DFT results

r2SCAN with spin-orbit coupling predicts that Zn$_{2}$SnGeAs$_{4}$ (I$\bar{4}$, no. 82) has an inversion energy by r2SCAN (negative if inverted) of 0.37 eV.
r2SCAN with spin-orbit coupling gives ReAlSi (Ibam, no. 72) an inversion energy by r2SCAN (negative if inverted) of 0.64 eV.
r2SCAN with spin-orbit coupling predicts that Sb$_{2}$PoSe$_{2}$ (R$\bar{3}$m, no. 166) has an inversion energy by r2SCAN (negative if inverted) of 0.13 eV.
r2SCAN with spin-orbit coupling gives Rb$_{4}$HgP$_{2}$ (R$\bar{3}$m, no. 166) an inversion energy by r2SCAN (negative if inverted) of 1.24 eV.
r2SCAN with spin-orbit coupling predicts that half-Heusler LuNiBi (F$\bar{4}$3m, no. 216) has an inversion energy by r2SCAN (negative if inverted) of 0.61 eV.
r2SCAN with spin-orbit coupling gives ThZnAsN (R$\bar{3}$m, no. 166) an inversion energy by r2SCAN (negative if inverted) of 1.00 eV.
r2SCAN with spin-orbit coupling predicts that Pb2PoSe (R-3m) has an inversion energy by r2SCAN (negative if inverted) of 0.13 eV.
r2SCAN with spin-orbit coupling predicts that Bi2CdTe4 (R-3m) has an inversion energy by r2SCAN (negative if inverted) of -0.11 eV.